{"formula": "La2C2N4IBr", "sg": "Pm", "xc": "HISS", "remark": "doubtful: it includes the strain energy of another functional's geometry", "energy of mixing ΔE_mix (reference states: LaCN₂Br and LaCN₂I, both in space group P21/m) [meV atom⁻¹]": 5.997}